crystal	space group	theory	computed bandgap [eV]
Y5Sc3Sb6As2	R-3m	DFT-PBEsol	0.00